DFT results

| compound | symmetry | method | volume [Å³ per atom] |
|---|---|---|---|
| monoclinic Y3Si2S8At | C2/c, monoclinic | r²SCAN | 22.8 |
| orthorhombic PSeCl9 | Ima2, orthorhombic | r²SCAN+rVV10 | 25.9 |